Simulation summary

Compound & Space group & Case & Method & Remark & ΔE relative to the P3m1 ordered structure (12% unlike pairs) [meV/atom] \\
\hline
In4TeSeS2 & P3m1 & P3m1 order with 25% unlike pairs & PBE+D3(BJ) & - & 0.803 \\
trigonal ordered Mg$_{0.375}$Zn$_{0.625}$O & P3m1 & P3m1 configuration, 38% heteroatomic pairs & MACE-MPA-0+D3(BJ) (machine-learned potential) & - & -1.546 \\
trigonal CrMoN$_{2}$ & P-3m1 & P-3m1 configuration, 12% heteroatomic pairs & DFT (PBEsol) & doubtful: it includes the strain energy of another functional's geometry & 1.016 \\
hexagonal ordered W$_{0.5}$Mo$_{0.5}$N & P6$_{3}$/mmc & - & DFT (PBE) & doubtful: it includes the strain energy of another functional's geometry & -43.76 \\